Simulation summary

BiAgBaSr (space group F4̄3m) by PET-OMAD-S (machine-learned potential) (remark: without LO-TO splitting) -> top optical phonon 97 cm-1
ordered Cd₀.₂₅Zn₀.₇₅Te (space group R3m), +4.5% [112̄0] uniaxial strain, lateral dimensions fixed by DFT-PBEsol (remark: without LO-TO splitting) -> top optical phonon 185 cm-1
ordered Cd₀.₅Hg₀.₅Se₀.₂₅S₀.₇₅ (space group C2) by DFT-HSE06 (remark: without LO-TO splitting) -> top optical phonon 277 cm-1
Ga₂SrO₄ (space group Fd3̄m) by DFT-r2SCAN (remark: without LO-TO splitting) -> top optical phonon 713 cm-1
Zn₄Si (space group I4̄2m), lattice parameters set to Au₄Si values by DFT-r2SCAN (remark: without LO-TO splitting) -> top optical phonon 292 cm-1
Ni3ZnAl2 (space group P4/mmm) by HISS (remark: without LO-TO splitting) -> top optical phonon 348 cm-1
ordered Ge₀.₁Si₀.₉ (space group R3m) by DFT-r2SCAN (remark: without LO-TO splitting) -> top optical phonon 512 cm-1
BaCsP (space group P4/nmm) by DFT-PBEsol (remark: without LO-TO splitting) -> top optical phonon 193 cm-1
BiInCu (space group P6₃mc) by PET-OMat-S (machine-learned potential) (remark: without LO-TO splitting) -> top optical phonon 138 cm-1
PtAu3 (space group P4/mmm) by DFT-PBEsol (remark: without LO-TO splitting) -> top optical phonon 167 cm-1
YP₅ (space group P2₁/m), +0.8% strain applied along the [010] axis by DFT-PBEsol (remark: without LO-TO splitting) -> top optical phonon 491 cm-1
Au₃Zr₂ (space group P4/nmm) by MACE-MPA-0 (machine-learned potential) (remark: without LO-TO splitting) -> top optical phonon 187 cm-1